DFT results

Ba3P2SZn (P4/mmm, #123), at 0.5 GPa by PBE -> calculated E_gap 0.32 eV